Calculated properties

Calculations on a surface Mo atom (bonded to H and 10 Mo; level with the adsorbate-free surface's top heavy atom; one of 4 alike) beside reacted SiH3(NEt2) (split into C4H11NSi (on Mo) and 2 × H (on Mo)) on clean Mo(110) (coverage 0.89 × 10¹⁴ cm⁻²) with r2SCAN+rVV10 (remark: other products may be lower) yield an internuclear distance of the molybdenum-hydrogen bond of 2.04 Å, a Mo-Mo bond length (min) of 2.67 Å and a largest bond length d(Mo–Mo) of 3.15 Å.